Calculated properties

DD-PBE0 on HSE06 geometries predicts that Li on Ga's site next to interstitial H in wurtzite GaN (space group P63mc) (charge 0, spin 1/2, about Cs symmetry, nucleus: Li with 4 N at 1.89 to 2.39 Å, 1 H at 1.90 Å and 3 Ga at 2.59 to 2.69 Å, part of the defect, 2.12 Å from the atom with the most spin) has an isotropic HFCC of ⁷Li of -1.22 MHz, an axial component b of the ⁷Li hyperfine tensor (A∥ = A$_{iso}$ + 2b) of 3.68 MHz, a quadrupole coupling constant χ(⁷Li) of 0.43 MHz and a spin-up minus spin-down electron count in the atom's Voronoi cell of 0.031 electrons.
DD-PBE0 on HSE06 geometries gives Li on Mg's site next to a vacancy of Mg in MgO (space group Fm-3m) (charge 0, spin 1/2, about C2v symmetry, nucleus: Li with 6 O at 1.90 to 2.23 Å, part of the defect, 2.07 Å from the atom with the most spin) an isotropic HFCC of ⁷Li of -8.28 MHz, an axial component b of the ⁷Li hyperfine tensor (A∥ = A$_{iso}$ + 2b) of 2.65 MHz, a quadrupole coupling constant χ(⁷Li) of 0.12 MHz and a spin-up minus spin-down electron count in the atom's Voronoi cell of 0.005 electrons.
hybrid DFT (HSE06) predicts that a complex of lithium on the gallium site and iron on the gallium site in β-gallium sesquioxide (space group C2/m) (charge -1, spin 2, on the Ga site with 4 O at a mean 1.84 Å and the Ga site with 6 O at a mean 2.00 Å, about C1 symmetry, nucleus: Li with 4 O at 1.83 to 2.09 Å, part of the defect, 3.4 Å from the atom with the most spin) has an isotropic HFCC of ⁷Li of 0.30 MHz, an axial component b of the ⁷Li hyperfine tensor (A∥ = A$_{iso}$ + 2b) of 0.82 MHz, a quadrupole coupling constant χ(⁷Li) of -0.15 MHz and a spin-up minus spin-down electron count in the atom's Voronoi cell of 0.003 electrons.
r2SCAN on HSE06 geometries predicts that N on O's site next to interstitial Li in wurtzite ZnO (space group P63mc) (charge +1, spin 1/2, about Cs symmetry, nucleus: Li with 3 O at 1.92 to 1.94 Å and 6 Zn at 2.38 to 2.48 Å, part of the defect, 2.45 Å from the atom with the most spin) has an isotropic HFCC of ⁷Li of -2.13 MHz, an axial component b of the ⁷Li hyperfine tensor (A∥ = A$_{iso}$ + 2b) of 1.31 MHz, a quadrupole coupling constant χ(⁷Li) of -0.17 MHz and a spin-up minus spin-down electron count in the atom's Voronoi cell of -0.001 electrons.
PBEsol on HSE06 geometries predicts that a complex of an interstitial lithium atom and a substitutional platinum dopant in elemental silicon (charge 0, spin 1/2, about C1 symmetry, nucleus: Li with 9 Si at 2.44 to 2.76 Å and 1 Pt at 2.50 Å, part of the defect, 2.5 Å from the atom with the most spin) (remark: the ground state is unsure) has an isotropic HFCC of ⁷Li of -0.21 MHz, an axial component b of the ⁷Li hyperfine tensor (A∥ = A$_{iso}$ + 2b) of -0.41 MHz, a quadrupole coupling constant χ(⁷Li) of 0.17 MHz and a spin-up minus spin-down electron count in the atom's Voronoi cell of 0.014 electrons.
hybrid DFT (HSE06) predicts that a complex of an interstitial lithium atom and boron on the silicon site in low quartz (silicon(IV) oxide) (charge +1, spin 1/2, about C1 symmetry, nucleus: Li with 4 O at 1.90 to 2.07 Å, part of the defect, 1.9 Å from the atom with the most spin) has an isotropic HFCC of ⁷Li of -3.50 MHz, an axial component b of the ⁷Li hyperfine tensor (A∥ = A$_{iso}$ + 2b) of 3.24 MHz, a quadrupole coupling constant χ(⁷Li) of 0.14 MHz, a spin-up minus spin-down electron count in the atom's Voronoi cell of 0.000 electrons and a PAW-sphere p spin population of the atom of -0.001 electrons.